DFT results

With DD-r2SCANH, we obtain for GeMg₂N₄Sn (Pc, #7) a theoretical bandgap energy of 3.67 eV. Calculations on Cu₃In₂Ni (P3̄m1, #164) ((101̄0) plane strained biaxially by -1.2%) with GGA-PBEsol yield a theoretical bandgap energy of 0.00 eV. With HSE06+D3(BJ), we obtain for BiI₂O₂Sc (P4mm, #99) a theoretical minimum direct energy gap of 3.346 eV, an isotropic shear modulus μ (Hill approximation) of 24.97 GPa, an E_Hill of 63.36 GPa, an elastic stiffness constant C11 of 141.4 GPa, an elastic stiffness constant C12 of 43.77 GPa and an elastic stiffness constant C13 of 18.01 GPa. With HSE, we obtain for AsLaSc (P4/nmm, #129) (using the SrScAs cell parameters) a near-Fermi-level density of states (DOS, window half-width ≈ 0.2 eV) of 1.064 states/eV per atom. Calculations on AuCaSb (P6₃mc, #186) with SevenNet-l3i5 (machine-learned potential) yield a ΔH_f of -0.83 eV/atom. With r²SCAN, we obtain for NbTa₄W (C2/m, #12) (biaxially strained by +1.6% in the (010) plane, cell otherwise fixed) a lowest zone-centre optic mode frequency (negative when imaginary) of 103.0 cm⁻¹. With HSE06+D3(BJ), we obtain for O₂W (C2/c, #15) a near-Fermi-level density of states (DOS, window half-width ≈ 0.2 eV) of 0.200 states/eV per atom. With vdW-DF-C09, we obtain for LiPSn (P3m1, #156) a ΔH_f of -0.32 eV/atom. Calculations on half-Heusler CoSbTi (-2% uniaxial deformation along [110]) with rSCAN yield a theoretical bandgap energy of 1.07 eV. Calculations on AuB (P4/nmm, #129) (using the IrB cell parameters) with GGA-PBEsol yield a c-axis resistivity–mean free path product of 5.778 10⁻¹⁶ Ω m². Calculations on AlO₃Si (P3̄1m, #162) with SevenNet-0 (machine-learned potential) (remark: without LO-TO splitting) yield a highest phonon wavenumber at q = 0 (without LO–TO splitting) of 824 cm⁻¹. With GGA-PBEsol, we obtain for Hg₃Se₂Te (Imm2, #44) a volume of 30.6 A^3/atom.